Computed values

When PtTeSe (P-3m1) is calculated with optB86b-vdW, the average volume per atom is 22.8 Å³ per atom.
We ran r2SCAN+rVV10 on KPaF6 (P-31c, trigonal) and found that its average volume per atom is 18.8 Å³ per atom.
We ran r2SCAN+U on FeIrF6 (R-3, rhombohedral) and found that its average volume per atom is 12.3 Å³ per atom.
We ran r2SCAN+rVV10 on Zr3MoO9 (P-3, trigonal) and found that its average volume per atom is 14.9 Å³ per atom.
We ran r2SCAN+rVV10 on IrSiS3 (R-3, rhombohedral) and found that its average volume per atom is 18.4 Å³ per atom.
When Cr(SeO3)2 (P21/c, monoclinic) is calculated with r2SCAN+rVV10, the average volume per atom is 12.8 Å³ per atom.
When PaIrSe4 (P2/m, monoclinic) is calculated with DFT-r2SCAN, the average volume per atom is 25.8 Å³ per atom.
We ran DFT-r2SCAN on Cs2Co2O5 (Cmce) and found that its average volume per atom is 20.6 Å³ per atom.